Simulation summary

cyclic C(CH₂CH₃)CH₂CH₂CH₂CH₂CH adsorbed on the Ru(101̄5) surface by optB88-vdW//rev-vdW-DF2 (remark: the same calculation in rev-vdW-DF2 missed its lab check) → E_ads (negative if bound) -2.06 eV, formation energy relative to CH₄(g) and H₂(g) 4.26 eV
RuCp2 adsorbed on α-cristobalite SiO2(101) with 2.4 OSiMe3 and 2.4 OH per nm², non-dissociative adsorption, θ = 0.61 nm⁻² by RPA+rSE@PBEsol//r2SCAN+rVV10 (remark: not checked against measurements; one of several forms of this termination) → adsorption energy E_ads (negative = exothermic) -0.48 eV
atomic N adsorbed on hydroxylated α-Al2O3(0001), with 15.3 bridging OH per nm², coverage 0.73 per nm² by rev-vdW-DF2//r2SCAN+rVV10 (remark: not checked against measurements; at best metastable, as a reacted form is lower in r2SCAN+rVV10) → adsorption energy E_ads (negative = exothermic) -0.12 eV, Ead referenced to 0.5 N₂ 5.04 eV
AsH₃ adsorption on chlorinated monoclinic HfO₂(1̄11) bearing 2.3 μ1-Cl and 6.9 μ2-Cl per nm², non-dissociative adsorption, θ = 0.76 nm⁻² by RPBE-D3//r2SCAN+rVV10 (remark: not checked against measurements) → adsorption energy E_ads (negative = exothermic) -0.24 eV
SiH2(NMe2)2 adsorbed on Si(100)-(2×1), with one Cl on each dimer atom, non-dissociative adsorption, θ = 0.85 nm⁻² by r2SCAN+rVV10 (remark: not checked against measurements) → adsorption energy E_ads (negative = exothermic) -0.42 eV
MoOF* on Mo(110) by RPBE//rev-vdW-DF2 (remark: the same calculation in rev-vdW-DF2 missed its lab check) → E_ads (negative if bound) -4.38 eV, formation energy referenced to solid Mo and gas-phase HF, H₂O and H₂ -1.54 eV
cyclohexene adsorbed on bare Cu(111), non-dissociative adsorption, θ = 1.14 nm⁻² by r2SCAN+rVV10 (remark: this method missed its lab check) → adsorption energy E_ads (negative = exothermic) -0.80 eV
NH₂ adsorption on clean Ia-3 Y₂O₃(111), non-dissociative adsorption, θ = 0.52 nm⁻² by rev-vdW-DF2//r2SCAN+rVV10 (remark: not checked against measurements) → adsorption energy E_ads (negative = exothermic) -1.19 eV